Computed values

We ran GGA-PBEsol on KYIn2Br6 (space group R3) and found that its lowest zone-centre optic mode frequency (negative when imaginary) is 34.11 cm-1, its ε∞ (isotropic average) is 3.878, its static refractive index n(0) averaged over directions is 1.969 and its birefringence (ne − no) is -0.053.
When BaIrSiO6 (space group P312, trigonal) (-2% uniaxial strain along [11-20]) is calculated with r²SCAN, the lowest zone-centre optic mode frequency (negative when imaginary) is 84.78 cm-1.
When HfTiAg (space group P4/nmm) is calculated with r²SCAN, the lowest zone-centre optic mode frequency (negative when imaginary) is 72.99 cm-1.
We ran r²SCAN on Ba2YAsO6 (space group Fm-3m, cubic) and found that its lowest zone-centre optic mode frequency (negative when imaginary) is 122.3 cm-1, its orientation-averaged phonon thermal conductivity at 300 K is 8.772 W/(m·K) and its directionally averaged lattice thermal conductivity at 300 K without isotope scattering is 8.807 W/(m·K).
When NbMo5 (space group Cmmm) is calculated with HSE, the lowest zone-centre optic mode frequency (negative when imaginary) is 171.5 cm-1.
When PbCd3Se4 (space group Cm, monoclinic) is calculated with r²SCAN, the lowest zone-centre optic mode frequency (negative when imaginary) is 26.14 cm-1.
We ran GGA-PBEsol on MnGaSi (space group I4/mmm, tetragonal) and found that its lowest zone-centre optic mode frequency (negative when imaginary) is 83.03 cm-1.
When Ba2N2Te (space group C2/m, monoclinic) is calculated with HSE, the lowest zone-centre optic mode frequency (negative when imaginary) is 64.58 cm-1.